Within HISS, interstitial H near the interface of Al2O3 on 4H-SiC(0001) (2.5 Å into the 4H-SiC from interface 1, the Si face, (0001), of 4H-SiC against Al2O3, bonded to 1 C + 1 Si at charge +1, bonded to 3 Si at charge -1, Fermi level at the VBM of 4H-SiC, against H2 molecules) (remark: one site in one model; its depth differs with its charge; not checked against measurements) is found to have a formation energy, charge state +1 of -0.07 eV. CCN adsorbed on Si-terminated C54-TiSi2(111) was studied in r2SCAN+rVV10//rev-vdW-DF2 (remark: the same calculation in rev-vdW-DF2 missed its lab check; the surface itself rearranges), where its E$_{f}$ [CH$_{4}$(g)/NH$_{3}$(g)/H$_{2}$(g) reference] equals 4.00 eV. CH$_{3}$C on Si-terminated NiSi$_{2}$(111) was studied in r2SCAN+rVV10//rev-vdW-DF2 (remark: the same calculation in rev-vdW-DF2 missed its lab check), where its E$_{f}$ (vs. CH$_{4}$(g), H$_{2}$(g)) equals 2.86 eV. a V_O filled by one H in amorphous In-Zn-O, In:Zn = 1:3 (mean over sites, Fermi level at the conduction band minimum, against ½O2 and ½H2) was studied in DFT-r2SCAN (remark: a learned potential made the glass; not checked against measurements), where its formation energy of the defect in the +1 charge state equals 2.80 eV.